Calculated properties

1. Fe4MgTi (space group F-43m): r²SCAN slope of ln(magnetic moment) vs. ln(volume) 1.19, K 107 GPa
2. Ti5Zn3 (space group P4/mmm): r²SCAN slope of ln(magnetic moment) vs. ln(volume) 2.26, K 120 GPa